| crystal | case | theory | remark | quadrupole coupling C_Q of ⁶⁷Zn [MHz] |
|---|---|---|---|---|
| amorphous GaZnO_x (Ga/Zn = 1/5) | Zn atom (bonded to 4 O; 2.45 Å from the defect) at interstitial H (charge +1; as a hydroxyl; nearest metals Zn at 2.4 Å, Zn at 2.4 Å, Zn at 2.5 Å, Zn at 2.5 Å and Zn at 2.7 Å) | LAK on r²SCAN geometries | such values missed their lab check; a learned potential made the glass | -18.9 |
| amorphous In-Zn oxide (In:Zn = 1:3) | Zn atom (bonded to 5 O; to 4 O without the defect; 3.38 Å from the defect) at interstitial H (charge -1; as H on metal; nearest metals Zn at 1.7 Å, In at 1.9 Å, Zn at 2.2 Å, In at 2.5 Å and Zn at 2.9 Å) | HSE06 on r²SCAN geometries | such values missed their lab check; a learned potential made the glass; usually not the lowest form at this charge | 24.6 |